[RPBE on r2SCAN geometries] dimerized Si(100) (2×1) with a single F chemisorbed on every dimer atom, recoil ejection of F from the surface, primary knock-on atom F in the topmost position, 1 F–Si bond to the slab, directed along the normal toward vacuum, 1.18 nm² cell, 0 K (remark: the same calculation in r2SCAN missed its lab check on differences between elements' cohesive energies): unrelaxed binding energy of F (cost of removal as a neutral atom, all atoms fixed) = 5.50 eV
[r2SCAN+rVV10 on r2SCAN geometries] α-cristobalite SiO2(101) with 4.9 single silanols per nm², then modified (added HCl: 0.6 per nm²), recoil ejection of Cl from the surface, chlorine at a depth of 1.59 Å from the slab's highest atom, attached through 1 Cl–Si bond, recoiling perpendicularly outward, 0 K, 1.63 nm² cell (remark: not checked against measurements): unrelaxed binding energy of Cl (cost of removal as a neutral atom, all atoms fixed) = 5.18 eV
[r2SCAN+rVV10 on r2SCAN geometries] single-layer WSe2 nanosheet, recoil ejection of Se from the surface, kick 25° from the outward normal at a random open azimuth to the Se atom, which has 3 Se-W bonds to the surface and is outermost, 1.51 nm² cell at 0 K (remark: not checked against measurements): unrelaxed binding energy of Se (cost of removal as a neutral atom, all atoms fixed) = 6.07 eV
[r2SCAN] rearranged form of amorphous Si3N4 with NH2 and NH, recoil ejection of NH from the surface, kick along the outward normal to the group NH as a whole, which has 2 N-Si bonds to the surface and whose N lies 2.12 Å below the highest atom, 1.16 nm² cell at 0 K (remark: not checked against measurements; a learned potential made the glass): neutral NH removal energy at frozen geometry = 7.30 eV